Computed values

With PBEsol, we obtain for Bi-doped Σ7 (321)[-111] symmetric tilt grain boundary in fcc Cu (solute concentration at the boundary of 1 atom/0.96 nm²) (remark: the same calculation in r2SCAN missed its lab check) a segregation energy at the preferred site with respect to the substitutional position in bulk Cu (negative = exothermic) of -1.26 eV.